First-principles data

We ran SevenNet-l3i5 (machine-learned potential) on Bi5Ga4In [I-4m2, tetragonal] and found that its shear modulus (Hill average) is 11.49 GPa, its Young's modulus (Hill average) is 31.10 GPa, its elastic constant C11 is 53.93 GPa, its elastic constant C12 is 23.18 GPa, its elastic constant C13 is 29.75 GPa and its elastic constant C33 is 46.04 GPa.

We ran DFT-r2SCAN on AsAu2O8PSr2 [Amm2, orthorhombic] and found that its mean electronic relative permittivity is 3.679 and its long-wavelength refractive index (mean over directions) is 1.918.

When Cu2Ga2STe3 [C2, monoclinic] (shear strain of +3.6% between the [100] and [010] directions) is calculated with DFT-HSE06, the calculated band gap is 1.4 eV.

We ran EAM (force field) on PdTaTi2 [P4/mmm, tetragonal] and found that its shear modulus (Hill average) is 39.41 GPa, its Young's modulus (Hill average) is 108.5 GPa, its elastic constant C11 is 163.2 GPa, its elastic constant C12 is 137.1 GPa, its elastic constant C13 is 139.3 GPa and its elastic constant C33 is 161.5 GPa.

We ran SOGGA on In2AuSn2 [P3m1] and found that its density of states within about 0.2 eV of the Fermi level is 0.409 states/eV per atom.

When CN2Zn [R-3m, rhombohedral] is calculated with HSE06+BSE, the binding energy of the lowest direct exciton is 0.446 eV and the refractive index at 589 nm with excitons is 2.247.

When Cl6In2NaSc [R3, rhombohedral] is calculated with DFT-r2SCAN, the formation energy is -1.8 eV per atom.

We ran DFT-r2SCAN on AsGa3P2 [Pmm2, orthorhombic] and found that its lowest optical phonon at the zone centre (negative if imaginary) is 67.21 cm⁻¹, its mean lattice thermal conductivity at 300 K is 41.03 W/(m K) and its mean lattice thermal conductivity at 300 K with a single isotope of each element is 42.20 W/(m K).

We ran DFT-r2SCAN on CdHgTe2 [Pmn21] and found that its volume is 35 Å³ per atom.

When TaZnAl [P4/nmm] is calculated with BLYP, the density of states within about 0.2 eV of the Fermi level is 0.478 states/eV per atom.

When Nb2RuTa2 [I4/mmm, tetragonal] is calculated with DFT-PBEsol, the elastic constant C33 is 357.1 GPa, the elastic constant C44 is 78.73 GPa, the Drude plasma energy (mean over directions) is 5.702 eV, the Drude plasma energy (in the basal plane) is 6.333 eV, the Drude plasma energy (along c) is 4.162 eV and the resistivity times mean free path, ρλ (mean over directions) is 9.843 10⁻¹⁶ Ω m².

We ran DFT-r2SCAN on Al2In3P5 [I-4m2, tetragonal] (biaxially strained by +1% in the (001) plane) and found that its strain normal to the (001) plane is -1.073 %.